DFT results

| crystal | system | method | remark | shortest edge length of the pseudo-cubic unit cell [angstrom] | second-longest pseudocubic lattice parameter [angstrom] | longest edge of the pseudocubic cell [angstrom] |
|---|---|---|---|---|---|---|
| HfO₂, tetragonal, S.G. P42/nmc, cation sites 3.12% Ba and 6.25% Ta | zero stress, one Hf₂₉Ta₂BaO₆₄ special quasirandom structure (SQS) | LDA | not checked against measurements; the tetragonal cell is distorted, and is tetragonal only on average | 5.049 | 5.051 | 5.103 |
| ZrO₂, tetragonal, S.G. P42/nmc, cation sites 6.25% Sr and 6.25% W | zero stress, one Zr₂₈Sr₂W₂O₆₄ special quasirandom structure (SQS) | r²SCAN+rVV10 | not checked against measurements | 5.111 | 5.128 | 5.239 |
| P21/c HfO₂ with 6.25% of the cations replaced by Y and 6.25% by V | zero stress, one Hf₂₈Y₂V₂O₆₄ special quasirandom structure (SQS) | r2SCAN | not checked against measurements | 5.111 | 5.161 | 5.341 |
| antipolar orthorhombic (Pbca) HfO2 with N on 3.12% of the anion sites and F on 3.12% of the anion sites | stress-free, Hf32O60N2F2 cell | PBEsol | not checked against measurements | 5.000 | 5.063 | 5.218 |
| ZrO₂ in the tetragonal P42/nmc structure with Ga replacing 12.5% of the cations, charge-balanced by vacancies on 3.12% of the O sites | polar-phase (111) in-plane lattice, ε∥ = 0%, this phase in its lowest-energy epitaxial orientation, single quasirandom Zr₂₈Ga₄O₆₂ supercell | PBEsol | not checked against measurements; the tetragonal cell is distorted, and is tetragonal only on average | 5.061 | 5.090 | 5.175 |
| HfO₂ in the orthorhombic Pbcn structure with 6.25% Y on the cation sublattice and 1.56% charge-compensating vacancies on the O sublattice | polar-phase (001) in-plane lattice, ε∥ = -2%, this phase in its lowest-energy epitaxial orientation, single quasirandom Hf₃₀Y₂O₆₃ supercell | r²SCAN+rVV10 | not checked against measurements | 4.934 | 5.140 | 5.680 |
| orthorhombic antipolar polymorph of ZrO₂ with Pbca symmetry | -3% biaxial strain relative to the polar phase's (011) plane, lowest-energy orientation for this phase | LDA | not checked against measurements | 5.007 | 5.020 | 5.057 |
| lanthanum-doped ZrO₂ in the polar Pca2_1 phase, La on 6.25% of cation sites with compensating V_O on 1.56% of O sites | polar-phase (111) in-plane lattice, ε∥ = -3%, this phase in its lowest-energy epitaxial orientation, single quasirandom Zr₃₀La₂O₆₃ supercell | r²SCAN+rVV10 | not checked against measurements | 5.061 | 5.101 | 5.234 |
| barium-doped HfO₂ in the polar Pca2_1 phase, Ba on 6.25% of cation sites with compensating V_O on 3.12% of O sites | polar-phase (001) in-plane lattice, ε∥ = -2%, this phase in its lowest-energy epitaxial orientation, single quasirandom Hf₃₀Ba₂O₆₂ supercell | LDA | not checked against measurements | 4.873 | 5.121 | 5.245 |
| tetragonal (P42/nmc) ZrO2 with La on 3.12% of the cation sites, Sc on 3.12% of the cation sites and compensating vacancies on 1.56% of the O sites | stress-free, one quasi-random Zr30LaScO63 cell | HSE06 | not checked against measurements; the tetragonal cell is distorted, and is tetragonal only on average | 5.105 | 5.106 | 5.210 |
| gallium-doped ZrO₂, antipolar orthorhombic phase (Pbca), 6.25% of cation sites doped, 1.56% of oxygen sites vacant as compensation | polar-phase (111) in-plane lattice, ε∥ = -2%, this phase in its lowest-energy epitaxial orientation, single quasirandom Zr₃₀Ga₂O₆₃ supercell | r2SCAN | not checked against measurements | 4.997 | 5.072 | 5.222 |
| polar orthorhombic (Pca21) ZrO2 with Ba on 6.25% of the cation sites and compensating vacancies on 3.12% of the O sites | clamped to the polar phase's (111) plane at -2% biaxial strain, in its own lowest orientation, one quasi-random Zr30Ba2O62 cell | PBEsol | not checked against measurements | 5.017 | 5.103 | 5.263 |